First-principles data

two-atom system of uncharged Nb and Tl in free space, lowest-energy electronic solution found, vs. two non-interacting atoms by scalar-relativistic MP2 (remark: not checked against measurements) → interatomic potential energy U(r) at r = 1 Å 282.2 eV
two-atom system of uncharged Sb and Ba in free space, lowest-energy electronic solution found, vs. two non-interacting atoms by scalar-relativistic PBE0 (remark: not checked against measurements) → interatomic potential energy U(r) at r = 2.4 Å 0.028 eV, interatomic potential energy U(r) at r = 2.6 Å -1.089 eV
two-atom system of uncharged Si and Ni in free space, lowest-energy electronic solution found, vs. two non-interacting atoms by scalar-relativistic MP2 (remark: not checked against measurements) → interatomic potential energy U(r) at r = 0.5 Å 768.6 eV, interatomic potential energy U(r) at r = 0.6 Å 443.4 eV, interatomic potential energy U(r) at r = 0.7 Å 262.3 eV, interatomic potential energy U(r) at r = 0.9 Å 85.66 eV, interatomic potential energy U(r) at r = 1 Å 49.98 eV, interatomic potential energy U(r) at r = 1.1 Å 29.31 eV
two-atom system of uncharged Li and As in free space, lowest-energy electronic solution found, vs. two non-interacting atoms by scalar-relativistic ωB97M-V (remark: not checked against measurements) → interatomic potential energy U(r) at r = 1.4 Å 4.848 eV, interatomic potential energy U(r) at r = 1.5 Å 3.252 eV, interatomic potential energy U(r) at r = 1.6 Å 1.771 eV, interatomic potential energy U(r) at r = 1.8 Å 0.003 eV, interatomic potential energy U(r) at r = 2 Å -1.162 eV
two-atom system of uncharged F and Y in free space, lowest-energy electronic solution found, vs. two non-interacting atoms by scalar-relativistic Hartree-Fock (remark: not checked against measurements) → interatomic potential energy U(r) at r = 0.45 Å 984.5 eV, interatomic potential energy U(r) at r = 0.5 Å 736.8 eV, interatomic potential energy U(r) at r = 0.6 Å 426.2 eV, interatomic potential energy U(r) at r = 0.7 Å 245.2 eV, interatomic potential energy U(r) at r = 0.8 Å 140.9 eV, interatomic potential energy U(r) at r = 0.9 Å 82.64 eV
two-atom system of uncharged B and Ir in free space, lowest-energy electronic solution found, vs. two non-interacting atoms by scalar-relativistic ωB97M-V (remark: not checked against measurements) → interatomic potential energy U(r) at r = 0.2 Å 6119.2 eV, interatomic potential energy U(r) at r = 0.25 Å 3744.4 eV, interatomic potential energy U(r) at r = 0.3 Å 2452.1 eV, interatomic potential energy U(r) at r = 0.35 Å 1662.4 eV, interatomic potential energy U(r) at r = 0.4 Å 1154.3 eV, interatomic potential energy U(r) at r = 0.45 Å 821.6 eV
two-atom system of uncharged K and Te in free space, lowest-energy electronic solution found, vs. two non-interacting atoms by scalar-relativistic PBE0 (remark: not checked against measurements) → interatomic potential energy U(r) at r = 1.2 Å 84.02 eV, interatomic potential energy U(r) at r = 1.3 Å 57.47 eV, interatomic potential energy U(r) at r = 1.4 Å 39.30 eV, interatomic potential energy U(r) at r = 1.5 Å 27.08 eV, interatomic potential energy U(r) at r = 1.6 Å 18.83 eV, interatomic potential energy U(r) at r = 1.8 Å 9.022 eV
two-atom system of uncharged He and Ne in free space, lowest-energy electronic solution found, vs. two non-interacting atoms by scalar-relativistic MP2 (remark: the same calculation in r2SCAN missed its lab check on noble gases' repulsion below 80 eV) → interatomic potential energy U(r) at r = 0.6 Å 44.23 eV, interatomic potential energy U(r) at r = 0.7 Å 32.09 eV, interatomic potential energy U(r) at r = 0.8 Å 22.77 eV, interatomic potential energy U(r) at r = 0.9 Å 15.59 eV, interatomic potential energy U(r) at r = 1 Å 10.42 eV, interatomic potential energy U(r) at r = 1.1 Å 6.872 eV
an isolated pair of neutral Sc and Ta atoms, lowest electronic state found, relative to the separate atoms by scalar-relativistic PBE0 (remark: not checked against measurements; lacks spin-orbit coupling, which matters here) → interatomic potential energy U(r) at r = 1 Å 134.1 eV, interatomic potential energy U(r) at r = 1.1 Å 84.01 eV, interatomic potential energy U(r) at r = 1.2 Å 52.92 eV, interatomic potential energy U(r) at r = 1.3 Å 32.48 eV, interatomic potential energy U(r) at r = 1.4 Å 19.25 eV, interatomic potential energy U(r) at r = 1.5 Å 10.82 eV
two-atom system of uncharged Mg and Si in free space, lowest-energy electronic solution found, vs. two non-interacting atoms by scalar-relativistic ωB97M-V (remark: not checked against measurements) → interatomic potential energy U(r) at r = 0.8 Å 104.2 eV, interatomic potential energy U(r) at r = 0.9 Å 67.64 eV, interatomic potential energy U(r) at r = 1 Å 46.07 eV, interatomic potential energy U(r) at r = 1.1 Å 32.65 eV, interatomic potential energy U(r) at r = 1.2 Å 23.80 eV, interatomic potential energy U(r) at r = 1.3 Å 17.61 eV
two-atom system of uncharged H and Y in free space, lowest-energy electronic solution found, vs. two non-interacting atoms by scalar-relativistic Hartree-Fock (remark: not checked against measurements) → interatomic potential energy U(r) at r = 1.2 Å 3.576 eV, interatomic potential energy U(r) at r = 1.3 Å 1.632 eV, interatomic potential energy U(r) at r = 1.4 Å 0.249 eV, interatomic potential energy U(r) at r = 1.5 Å -0.718 eV
two-atom system of uncharged Mn and Cd in free space, lowest-energy electronic solution found, vs. two non-interacting atoms by scalar-relativistic MP2 (remark: not checked against measurements; less sure, as one determinant describes the pair poorly) → interatomic potential energy U(r) at r = 1.2 Å 63.59 eV
two-atom system of uncharged Ni and Sr in free space, lowest-energy electronic solution found, vs. two non-interacting atoms by scalar-relativistic PBE0 (remark: not checked against measurements) → interatomic potential energy U(r) at r = 2 Å -0.338 eV
an isolated pair of neutral Cr and Tl atoms, lowest electronic state found, relative to the separate atoms by scalar-relativistic ωB97M-V (remark: not checked against measurements) → interatomic potential energy U(r) at r = 0.7 Å 771.1 eV, interatomic potential energy U(r) at r = 0.8 Å 455.5 eV, interatomic potential energy U(r) at r = 0.9 Å 282.2 eV
two-atom system of uncharged He and Mg in free space, lowest-energy electronic solution found, vs. two non-interacting atoms by scalar-relativistic CCSD(T) (remark: not checked against measurements) → interatomic potential energy U(r) at r = 0.25 Å 395.3 eV, interatomic potential energy U(r) at r = 0.3 Å 273.1 eV, interatomic potential energy U(r) at r = 0.35 Å 200.1 eV, interatomic potential energy U(r) at r = 0.4 Å 154.0 eV, interatomic potential energy U(r) at r = 0.45 Å 122.4 eV, interatomic potential energy U(r) at r = 0.5 Å 98.66 eV
two-atom system of uncharged As and Sr in free space, lowest-energy electronic solution found, vs. two non-interacting atoms by scalar-relativistic ωB97M-V (remark: not checked against measurements) → interatomic potential energy U(r) at r = 0.3 Å 8051.8 eV, interatomic potential energy U(r) at r = 0.35 Å 5437.0 eV, interatomic potential energy U(r) at r = 0.4 Å 3780.4 eV, interatomic potential energy U(r) at r = 0.45 Å 2698.3 eV, interatomic potential energy U(r) at r = 0.5 Å 1994.4 eV, interatomic potential energy U(r) at r = 0.6 Å 1105.8 eV
an isolated pair of neutral P and Xe atoms, lowest electronic state found, relative to the separate atoms by scalar-relativistic CCSD(T) (remark: not checked against measurements) → interatomic potential energy U(r) at r = 1.8 Å 8.523 eV, interatomic potential energy U(r) at r = 2 Å 4.378 eV, interatomic potential energy U(r) at r = 2.2 Å 2.589 eV, interatomic potential energy U(r) at r = 2.4 Å 1.873 eV, interatomic potential energy U(r) at r = 2.6 Å 1.419 eV, interatomic potential energy U(r) at r = 2.8 Å 0.808 eV
two-atom system of uncharged He and Zn in free space, lowest-energy electronic solution found, vs. two non-interacting atoms by scalar-relativistic CCSD(T) (remark: not checked against measurements) → interatomic potential energy U(r) at r = 2 Å 0.671 eV, interatomic potential energy U(r) at r = 2.2 Å 0.401 eV, interatomic potential energy U(r) at r = 2.4 Å 0.234 eV, interatomic potential energy U(r) at r = 2.6 Å 0.133 eV, interatomic potential energy U(r) at r = 2.8 Å 0.073 eV, interatomic potential energy U(r) at r = 3 Å 0.038 eV
two-atom system of uncharged Ti and Nb in free space, lowest-energy electronic solution found, vs. two non-interacting atoms by scalar-relativistic Hartree-Fock (remark: not checked against measurements) → interatomic potential energy U(r) at r = 2 Å 2.674 eV
neutral He atom interacting with a second neutral He atom in vacuum, lowest-energy electronic solution found, vs. two non-interacting atoms by scalar-relativistic CCSD(T) (remark: the same calculation in r2SCAN missed its lab check on noble gases' repulsion below 80 eV) → interatomic potential energy U(r) at r = 0.25 Å 88.43 eV, interatomic potential energy U(r) at r = 0.3 Å 65.58 eV, interatomic potential energy U(r) at r = 0.35 Å 51.36 eV, interatomic potential energy U(r) at r = 0.45 Å 33.55 eV, interatomic potential energy U(r) at r = 0.5 Å 27.64 eV, interatomic potential energy U(r) at r = 0.6 Å 18.96 eV
two-atom system of uncharged V and W in free space, lowest-energy electronic solution found, vs. two non-interacting atoms by scalar-relativistic Hartree-Fock (remark: not checked against measurements; lacks spin-orbit coupling, which matters here) → interatomic potential energy U(r) at r = 1 Å 129.8 eV, interatomic potential energy U(r) at r = 1.1 Å 78.96 eV, interatomic potential energy U(r) at r = 1.2 Å 48.59 eV, interatomic potential energy U(r) at r = 1.3 Å 30.42 eV, interatomic potential energy U(r) at r = 1.4 Å 19.81 eV, interatomic potential energy U(r) at r = 1.5 Å 13.33 eV
two-atom system of uncharged Zn and Sn in free space, lowest-energy electronic solution found, vs. two non-interacting atoms by scalar-relativistic LDA (remark: not checked against measurements) → interatomic potential energy U(r) at r = 0.7 Å 690.9 eV, interatomic potential energy U(r) at r = 0.8 Å 424.7 eV, interatomic potential energy U(r) at r = 0.9 Å 267.0 eV, interatomic potential energy U(r) at r = 1 Å 166.2 eV, interatomic potential energy U(r) at r = 1.1 Å 103.2 eV, interatomic potential energy U(r) at r = 1.2 Å 64.69 eV
two-atom system of uncharged Ga and Rb in free space, lowest-energy electronic solution found, vs. two non-interacting atoms by scalar-relativistic CCSD(T) (remark: not checked against measurements) → interatomic potential energy U(r) at r = 0.4 Å 3504.6 eV, interatomic potential energy U(r) at r = 0.45 Å 2503.2 eV, interatomic potential energy U(r) at r = 0.5 Å 1829.3 eV, interatomic potential energy U(r) at r = 0.6 Å 1048.2 eV, interatomic potential energy U(r) at r = 0.7 Å 579.6 eV, interatomic potential energy U(r) at r = 0.8 Å 337.3 eV
an isolated pair of neutral H and Ca atoms, lowest electronic state found, relative to the separate atoms by scalar-relativistic Hartree-Fock (remark: not checked against measurements) → interatomic potential energy U(r) at r = 0.6 Å 44.10 eV, interatomic potential energy U(r) at r = 0.7 Å 28.16 eV, interatomic potential energy U(r) at r = 0.8 Å 19.04 eV, interatomic potential energy U(r) at r = 0.9 Å 13.25 eV, interatomic potential energy U(r) at r = 1 Å 9.222 eV, interatomic potential energy U(r) at r = 1.1 Å 6.274 eV